{"formula": "RhHfO₂(BO₃)", "sg": "No. 7", "xc": "r2SCAN", "enthalpy of formation [eV/atom]": -2.5}
{"formula": "SbBSeS3", "sg": "P-1", "xc": "r2SCAN+rVV10", "cell volume per atom [Å³/atom]": 24}
{"formula": "Ni₃Pt₄", "sg": "No. 71", "case": "double counting: fixed, bands: r2scan, kelvin: 600", "xc": "r2SCAN+DMFT at 600 K with a fixed double counting, paramagnetic", "calculated paramagnetic-phase band gap from dynamical mean-field theory [eV]": 0.0, "largest long-lived local moment of the paramagnet along a single axis from dynamical mean-field theory [μ_B]": 0.34, "largest instantaneous local magnetic moment along one axis from DMFT [μ_B]": 1.05}
{"formula": "BaAg₂MnO₆", "sg": "No. 62", "xc": "r2SCAN", "calculated minimum vertical gap between the valence and conduction bands [eV]": 0.30}
{"formula": "MnFe₆In₄SnO₁₈", "sg": "No. 149", "xc": "r2SCAN+U", "enthalpy of formation [eV/atom]": -1.8}
{"formula": "TiCo₂Be", "sg": "No. 123", "xc": "r2SCAN", "largest atom-resolved magnetic moment [μ_B]": 0.96, "saturation magnetization [T]": 0.00, "Fermi-level spin polarization magnitude [%]": 0.00, "energy advantage of parallel spin alignment over the best alternative arrangement [meV per magnetic atom]": -57}
{"formula": "MgNiFeSnSe4", "sg": "P21/m", "xc": "r2SCAN+rVV10", "magnetic moment [μ_B/atom]": 0.0}
{"formula": "InZr₃N₅", "sg": "No. 63", "xc": "r2SCAN", "calculated minimum vertical gap between the valence and conduction bands [eV]": 0.74}
{"formula": "CuGaGeP₃", "sg": "No. 2", "xc": "r2SCAN+rVV10", "cell volume per atom [Å³/atom]": 19}
{"formula": "BaCaB₄C₄", "sg": "No. 127", "xc": "r2SCAN", "cell volume per atom [Å³/atom]": 12}
{"formula": "Cs₄Cd₅PdS₈", "sg": "No. 5", "case": "(001) surface", "xc": "r2SCAN+rVV10", "E_surf [J/m2]": 0.3}
{"formula": "Rb₂TlBi₂F₁₀", "sg": "No. 47", "case": "(130) surface", "xc": "r2SCAN", "E_surf [J/m2]": 0.2}